According to optB86b-vdW on r2SCAN geometries, vacancy-mediated Hf diffusion in cubic TaC (tantalum(IV) carbide) (Fm$\bar{3}$m, #225) (on Ta's site, paired with a vacancy of Ta) (remark: not checked against measurements) has a binding energy of the solute–vacancy pair (positive values mean binding) of -0.03 eV.
According to RPBE on r2SCAN geometries, vacancy-mediated Zr diffusion in hexagonal TaN (tantalum(III) nitride) (P$\bar{6}$2m, #189) (on Ta's site, paired with a vacancy of Ta) (remark: not checked against measurements; may not be converged with the cell's size) has a binding energy of the solute–vacancy pair (positive values mean binding) of -0.17 eV.
According to PBEsol on r2SCAN geometries, vacancy-mediated Hf diffusion in orthorhombic NiSi (nickel monosilicide) (Pnma, #62) (on Ni's site, paired with a vacancy of Ni, axes b < a < c) (remark: not checked against measurements; the host rearranges differently round the pair and the lone vacancy) has a binding energy of the solute–vacancy pair (positive values mean binding) of 0.71 eV.
At the RPBE on r2SCAN geometries level, Mn migration by the vacancy mechanism in ScAl (Pm-3m) (on Al's site, paired with a vacancy of Al) (remark: not checked against measurements) shows a binding energy of the solute–vacancy pair (positive values mean binding) of 0.01 eV.
According to RPBE on r2SCAN geometries, Bi migration by the vacancy mechanism in Ti2AlN (P63/mmc) (on Al's site, paired with a vacancy of Al) (remark: not checked against measurements) has a binding energy of the solute–vacancy pair (positive values mean binding) of 0.48 eV.
According to RPBE on r2SCAN geometries, vacancy-mediated Bi diffusion in orthorhombic IrSi (iridium monosilicide) (Pnma, #62) (on Si's site, paired with a vacancy of Si, axes b < a < c) (remark: not checked against measurements) has a binding energy of the solute–vacancy pair (positive values mean binding) of 0.68 eV.
At the RPBE on r2SCAN geometries level, diffusion of the $\mathrm{Sb_{Ti}}$-$\mathrm{V_{Ti}}$ complex in tetragonal Ti$_2$CN (I4$_1$/amd, #141) (an ordered alloy) (remark: not checked against measurements) shows a binding energy of the solute–vacancy pair (positive values mean binding) of 0.42 eV.
At the PBEsol on r2SCAN geometries level, La migration by the vacancy mechanism in IrAl (Pm-3m) (on Ir's site, paired with a vacancy of Ir) (remark: not checked against measurements; may not be converged with the cell's size; the host rearranges differently round the pair and the lone vacancy) shows a binding energy of the solute–vacancy pair (positive values mean binding) of 0.91 eV.